r²SCAN run on Ga2S3 (P6122) finished: field gradient Vzz (Ga) = -5.75 ×10²¹ V/m², field gradient's asymmetry (Ga) = 0.66, quadrupole coupling size (Ga) = 23.8 MHz, highest NQR line (Ga) = 12.7 MHz
GW (G0W0@r2SCAN) run on Ba3Hf2O7 (I4/mmm) finished: calculated least direct gap = 5.80 eV, quasiparticle weight at valence top = 0.76, quasiparticle weight at conduction bottom = 0.85, calculated band gap with spin-orbit coupling = 5.67 eV, calculated least direct gap with spin-orbit coupling = 5.72 eV
r2SCAN+rVV10 shifted to the HSE06 gap run on KTl2AsCl6 (R-3) finished: refractive index at long wavelengths = 2.01, electronic permittivity = 4.02, refractive index at 589 nm = 2.08, birefringence at long wavelengths = 0.004, birefringence at 589 nm = 0.007, Abbe number = 18
r2SCAN+U run on Mg14NiMnO16 (P4/mmm) finished: calculated band gap = 2.68 eV
r2SCAN shifted to the HSE06 gap run on BaNiPuS4 (P-1) finished: refractive index at 589 nm (at 28° from a) = 1.55, refractive index at 589 nm (at 32° from b) = 2.15, refractive index at 589 nm (perpendicular to the ab plane) = 2.71
r2SCAN+rVV10 run on Ba6Pt2Au (P-31m) finished: states at the Fermi level = 0.64 per eV per atom
HSE06 run on LaScTe3 (Pnma) finished: calculated least direct gap = 1.42 eV, calculated band gap with spin-orbit coupling = 1.13 eV, calculated least direct gap with spin-orbit coupling = 1.13 eV
r²SCAN run on TmMo6S8 (R-3) finished: reflectance (450 nm) = 39 %, reflectance (550 nm) = 47 %, reflectance (633 nm) = 47 %, reflectance (650 nm) = 46 %
r²SCAN run on Ba2Mg2CuP3 (P6_3/mmc) finished: quadrupole coupling size (Mg) = 1.25 MHz, highest NQR line (Mg) = 0.374 MHz, field gradient Vzz (Cu) = 11.4 ×10²¹ V/m², field gradient's asymmetry (Cu) = 0.00, quadrupole coupling size (Cu) = 60.6 MHz, highest NQR line (Cu) = 30.3 MHz
r²SCAN run on Mg5PdAu2 (Pbam) finished: unscreened plasma energy of free electrons = 6.53 eV, least unscreened plasma energy over polarisations = 6.32 eV, lowest plasmon = 9.14 eV, plasmonic quality −ε1/ε2 at 633 nm = 2.0, sunlight absorbed by an opaque piece = 18 %, daylight through a 10 nm film = 34 %
r²SCAN run on Y6SnAs3S2 (C2/m) finished: mean interband ε2 from 800 to 2500 nm = 8.3
r²SCAN run on PtAlO4 (I4_1md) finished: bulk over shear modulus = 2.12, longitudinal sound speed = 7.04 km/s, transverse sound speed = 3.79 km/s, mean sound speed = 4.23 km/s, Debye temperature = 588 K, minimum lattice thermal conductivity = 1.8 W/(m K)
r2SCAN+rVV10 run on wurtzite InBi finished: sunlight absorbed by an opaque piece = 54 %, daylight through a 10 nm film = 20 %, width of hyperbolic range = 0.00 eV, mean interband ε2 from 800 to 2500 nm = 7.7
r2SCAN shifted to the HSE06 gap run on Nd4N2S3 (C2/m) finished: refractive index at long wavelengths = 2.45, electronic permittivity = 5.99, refractive index at 589 nm = 2.63, birefringence at long wavelengths = 0.044, birefringence at 589 nm = 0.035, onset of direct absorption at 1 per μm = 2.92 eV
r²SCAN run on LaAgGaAl2 (Imm2) finished: energy of formation = -0.52 eV per atom
r²SCAN run on BaNi2Ga5 (Immm) finished: nearest neighbours (Ni–Ga) = 2.28 Å, nearest neighbours (Ba–Ga) = 3.44 Å
r²SCAN run on Ca2Ag3Al (Fmmm) finished: permittivity at 633 nm (ε1) = -9.8, permittivity at 633 nm (ε2) = 9.3
r²SCAN run on Ca2FePt2 (Immm) finished: plasma frequency = 3.80 eV, rms Fermi velocity = 5.08 ×10⁵ m/s, resistivity times mean free path = 18.6 ×10⁻¹⁶ Ω m², lowest plasma frequency = 2.43 eV, highest plasma frequency = 4.54 eV, resistivity times mean free path along best axis = 13.6 ×10⁻¹⁶ Ω m²
r²SCAN run on Ta5VRh2 (P-4m2) finished: interband ε2 (0.5 eV) = 94, interband ε2 (0.75 eV) = 72, interband ε2 (1 eV) = 52, interband ε2 (1.25 eV) = 46, interband ε2 (1.5 eV) = 46, interband ε2 (2 eV) = 40
r2SCAN+rVV10 run on Rb3PuCl6 (P2_1/c) finished: magnetisation = 0.17 T
r²SCAN run on Li8CdTl3 (Cm) finished: states at Fermi level with spin-orbit coupling = 0.31 per eV per atom
r²SCAN run on SrAuAl2 (Cmcm) finished: electrons per atom (filled shells, Au 5d) = 9.6, band centre from the Fermi level (filled shells, Au 5d) = -5.82 eV, electrons per atom (filled shells, Al 3p) = 2.6, band centre from the Fermi level (filled shells, Al 3p) = -2.81 eV
r2SCAN shifted to the HSE06 gap run on Zn4ZrTiO8 (C2/m) finished: refractive index at 589 nm (along b) = 2.05, refractive index at 589 nm (at 3° from c) = 2.12, refractive index at 589 nm (nearly perpendicular to the bc plane) = 2.16
r²SCAN run on Ca2MgSn8 (P4/mmm) finished: energy of formation = -0.23 eV per atom
HSE06 run on C11H12F2N4O3 (P2_1) finished: calculated least direct gap = 4.37 eV, calculated band gap with spin-orbit coupling = 4.32 eV
r²SCAN run on CaSn (Cmcm) finished: nearest neighbours (Sn–Sn) = 2.91 Å, nearest neighbours (Ca–Sn) = 3.25 Å
r²SCAN run on ScVNi2Sn2 (Pmn21) finished: gap slope with pressure = -0.6 meV/GPa, calculated gap slope with log volume = 0.07 eV, calculated least direct gap slope with log volume = -0.22 eV, hydrostatic bulk modulus = 125 GPa
r2SCAN+rVV10 run on Ag2SbAsTe4 (P2/m) finished: plasma frequency = 3.16 eV, rms Fermi velocity = 5.70 ×10⁵ m/s, resistivity times mean free path = 31.3 ×10⁻¹⁶ Ω m², lowest plasma frequency = 3.07 eV, highest plasma frequency = 3.28 eV, resistivity times mean free path along best axis = 30.2 ×10⁻¹⁶ Ω m²
HSE06 run on Cs2LiIrF6 (Fm-3m) finished: calculated band gap = 4.41 eV
r²SCAN run on Sc2V3Si4 (P2_1/c) finished: elastic constant (C44) = 103 GPa, elastic constant (C55) = 102 GPa, elastic constant (C66) = 132 GPa, elastic constant (C15) = -0.1 GPa, elastic constant (C25) = -9.1 GPa, elastic constant (C35) = -4.2 GPa
r2SCAN+rVV10 run on RbLaMgBr6 (P-31c) finished: hole mass (in the ab plane) = 12 m_e, hole mass (along c) = 5.7 m_e
r²SCAN run on Sc2Cu2Ge3 (Cmcm) finished: reflectance (450 nm) = 51 %, reflectance (550 nm) = 52 %, reflectance (633 nm) = 50 %, reflectance (650 nm) = 50 %